Calculated properties

## La4Ni3Pt (space group No. 25)
r2SCAN meta-GGA results
formation energy per atom: -0.51 eV atom⁻¹

## Li4FeNb3O12 (space group R3)
r2SCAN meta-GGA results
formation energy per atom: -2.45 eV atom⁻¹

## Al2Si7C7N2 (space group No. 156)
r2SCAN+rVV10 results
formation energy per atom: -0.60 eV atom⁻¹

## TiCuAuIn (space group F-43m), no spin
HSE06 hybrid DFT results
formation energy per atom: -0.22 eV atom⁻¹

## TlBi2Te4 (space group R-3m)
rev-vdW-DF2 results
formation energy per atom: -0.19 eV atom⁻¹

## GdSBr (space group No. 59)
r2SCAN+rVV10 results
formation energy per atom: -2.25 eV atom⁻¹

## IrGa2 (space group Fm-3m)
r2SCAN meta-GGA results
formation energy per atom: -0.43 eV atom⁻¹

## Zn7Sb16TeF64 (space group No. 12)
rev-vdW-DF2 results
formation energy per atom: -2.32 eV atom⁻¹

## Pb3O5 (space group No. 64)
r2SCAN meta-GGA results
formation energy per atom: -1.00 eV atom⁻¹

## Mn2Co2PdSb2 (space group No. 115)
r2SCAN meta-GGA results
formation energy per atom: -0.23 eV atom⁻¹

## LiAl3As2Se2 (space group No. 115)
r2SCAN+rVV10 results
formation energy per atom: -0.91 eV atom⁻¹

## RaSc2Os (space group No. 129)
r2SCAN meta-GGA results
formation energy per atom: -0.22 eV atom⁻¹

## sodium niobium oxide (space group No. 2)
r2SCAN meta-GGA results
formation energy per atom: -2.68 eV atom⁻¹
observed: NaNbO3 (rhombic, Pbcm): formation enthalpy = -1325 kJ/mol (298 K)

## CsGaRhRuO6 (space group C2221)
r2SCAN+rVV10 results
formation energy per atom: -1.45 eV atom⁻¹

## Ti4C2S3 (space group No. 194)
r2SCAN meta-GGA results
formation energy per atom: -1.28 eV atom⁻¹

## Pd2PtAl6 (space group No. 1)
r2SCAN meta-GGA results
formation energy per atom: -0.75 eV atom⁻¹

## Ti3Re2AuHg (space group Cmmm)
r2SCAN meta-GGA results
formation energy per atom: -0.41 eV atom⁻¹

## tantalum ditelluride (space group No. 62)
r2SCAN+D4 results
formation energy per atom: -0.41 eV atom⁻¹

## LaYRu4Si4 (space group P4mm)
r2SCAN meta-GGA results
formation energy per atom: -0.81 eV atom⁻¹

## HfNb2C2 (space group R-3m)
DFT-LDA results
formation energy per atom: -0.73 eV atom⁻¹

## LaBi5Sb2S12 (space group No. 11)
r2SCAN+rVV10 results
formation energy per atom: -0.67 eV atom⁻¹

## La4Cu3Ge2O6 (space group No. 164)
r2SCAN meta-GGA results
formation energy per atom: -2.29 eV atom⁻¹

## Ba4AsTe2Br (space group No. 139)
r2SCANh results
formation energy per atom: -2.04 eV atom⁻¹

## molybdenum dinitride (space group No. 227)
r2SCAN+rVV10 results
formation energy per atom: -0.08 eV atom⁻¹

## Zn2O(CN2) (space group No. 115)
r2SCAN meta-GGA results
formation energy per atom: -0.63 eV atom⁻¹

## Se4S (space group C2)
r2SCAN meta-GGA results
formation energy per atom: 0.01 eV atom⁻¹

## Mn6Pd7Ge5 (space group No. 44)
r2SCAN meta-GGA results
formation energy per atom: -0.39 eV atom⁻¹

## LiBiF6 (space group R-3)
HSE06+D3 results
formation energy per atom: -2.24 eV atom⁻¹

## Cs2Cu2SnO4 (space group C2/c)
r2SCAN meta-GGA results
formation energy per atom: -1.29 eV atom⁻¹

## CsTa14Nb4W16S4 (space group P4/mmm)
r2SCAN meta-GGA results
formation energy per atom: -0.33 eV atom⁻¹

## Zr2TaSi2 (space group No. 65)
r2SCAN meta-GGA results
formation energy per atom: -0.81 eV atom⁻¹

## Zn8P2SeS3Br2 (space group No. 81)
HSE06 hybrid DFT results
formation energy per atom: -0.75 eV atom⁻¹